Calculated properties

1. La5InSe4 in No. 87, +2% axial strain in the [110] direction: TM density of states N(E) averaged over approximately EF ± 0.2 eV 0.478 states/eV per atom